Calculated properties

* alpha-CoC2O4·2H2O (20-1) surface, top layer CoC2O4, then 2 H, from the bulk band edges: r2SCAN+U+rVV10 E_vac − E_VBM 6.10 eV
* Bi2O2(SO4) (No. 15), (110) surface, top layer O (out of 5 O), then O (out of OS), S (out of OS), 4 O (out of 5 O) and Bi, from the bulk band edges: DFT (r2SCAN) E_vac − E_VBM 7.74 eV